Computed values

ordered W$_{0.5}$Mo$_{0.5}$S$_{0.5}$Se$_{1.5}$ [Pm], nanosheet, 2 layers | r2SCAN meta-GGA (remark: doubtful) | conduction band minimum below the vacuum level 4.42 eV
B2 CoAl [Pm-3m], Zn substituting for Co, 1 in 16 | DFT-LDA | density of states within about 0.4 eV of the Fermi energy 0.514 states/eV per atom
SbSe$_2$ [R-3m], nanosheet, 4 layers | PBEsol+D3(BJ) | density of states within about 0.2 eV of the Fermi energy 0.634 states/eV per atom
V$_3$CrAl$_2$C$_2$ (vanadium chromium aluminum carbide) [P3m1] | SevenNet-l3i5 (machine-learned potential) | lowest Γ-point phonon frequency excluding acoustic modes (imaginary reported as negative) 67.45 cm⁻¹
Sr-Pt-Ga-Al compound SrPt$_2$GaAl [I-4m2], $\mathrm{Au_{Pt}}$ center, 1 in 10 | DFT (PBEsol) | substitution energy E$_{sub}$ 0.65 eV
Ti-Zn-Al compound Ti$_2$ZnAl$_3$ [P6$_3$/mmc], $\mathrm{Zn_{Ti}}^{×}$ center, 36-atom cell | vdW-DF2 | density of states within about 0.4 eV of the Fermi energy 0.640 states/eV per atom
RuIr4 [I4/m], (110) surface, 8.5 Å film | SCAN+rVV10 | E$_{vac}$ − E$_F$ 5.26 eV
TiMo$_3$Se$_7$Te [P1], $\mathrm{Cl_{Se}}$ center (site 3 of 7), 1 in 14 | r2SCAN+rVV10+SOC (remark: doubtful: it includes the strain energy of another functional's geometry) | substitution energy E$_{sub}$ -0.02 eV
ZrSb (zirconium antimonide) [Cmcm], (010) face, 15.6 Å film | HISS (remark: doubtful: it includes the strain energy of another functional's geometry) | specific surface energy 1.01 J m-2
MgY2Te4 [C2/m], (110) surface, 12.2 Å film | HSE06 hybrid DFT | calculated E$_g$ (direct) 2.194 eV
Ti$_4$CuGaN$_2$ (titanium copper gallium nitride) [P-6m2], (11-20) face, 4.4 Å film | DFT (PBEsol) | calculated band gap 0.00 eV
Hf$_4$C$_2$AsTe(11-20) [P-6m2], 6.9 Å film | rev-vdW-DF2 | calculated band gap 0.00 eV
Ti-V-Ru-Sn compound TiVRuSn [F-43m], (110) face, 11.1 Å film | DFT-LDA | magnetic moment 0.61 μB per atom
Y2Cu3Zn4Al [P-4m2], neutral Al-on-Y antisite, 40-atom cell, from the pure elements | DFT (PBEsol) (remark: doubtful: it relaxed to a cell whose proportions differ from the given one's by over 8%) | E$_{form}$ 1.90 eV
K2NbCl6 [P4/mnc], Br substituting for Cl (1-fold site), 1 in 24 | DFT (PBEsol) | density of states within about 0.4 eV of the Fermi energy 0.771 states/eV per atom
CsYSnCl6 [P312], (11-20) surface, 14.3 Å film | r2SCAN meta-GGA (remark: doubtful: it includes the strain energy of another functional's geometry) | specific surface energy 0.16 J m-2
Zr3Si3N8 [R3], O substituting for N (next to 3 Zr), 1 in 16 | MACE-MPA-0 (machine-learned potential) | substitution energy E$_{sub}$ -3.36 eV
Hf-Ir-In compound HfIr$_2$In [I4/mmm] | PET-MAD-S 1.6 (machine-learned potential) | arithmetic mean of the Voigt and Reuss shear moduli 102.7 GPa | isotropic Young's modulus in the Voigt–Reuss–Hill (VRH) scheme 264.0 GPa | elastic stiffness coefficient c$_{11}$ 299.6 GPa | elastic stiffness coefficient c$_{12}$ 139.0 GPa | elastic stiffness coefficient c$_{13}$ 156.0 GPa | elastic stiffness coefficient c$_{33}$ 359.5 GPa
Zr-Fe-Co compound Zr$_6$FeCo$_5$ [Cmmm], (010) face, 6.7 Å film | PBEsol+DMFT | long-time d-shell moment in the paramagnet (maximum over sites) 0.459 Bohr magnetons | max. instantaneous d moment 1.809 Bohr magnetons | quasiparticle mass enhancement 1.432
Sr$_2$Ga$_2$Ge (strontium gallium germanide) [C2/m], (010) face, 6.3 Å film | DFT (PBEsol) | specific surface energy 0.78 J m-2
B2 MoW [Pm-3m] | DFT-LDA | θ$_D$ from the mean sound velocity 412.0 K
Ba2SrSnO [P4/mmm] | MACE-MPA-0 (machine-learned potential) | θ$_D$ from the mean sound velocity 237.7 K
Ba6IrPt2 [R-3] | DFT (PBEsol) | density of states within about 0.4 eV of the Fermi energy 0.658 states/eV per atom
Co-Ni-Cu compound Co$_6$Ni$_7$Cu [P3m1], $\mathrm{Zn_{Co}}$ center (site 1 of 6), 4.17% Zn | r2SCAN meta-GGA | density of states within about 0.4 eV of the Fermi energy 0.888 states/eV per atom | spin polarization around the Fermi energy -67.97 % | total magnetization of the cell 60.59 Bohr magnetons | maximum atom-resolved spin moment 1.989 Bohr magnetons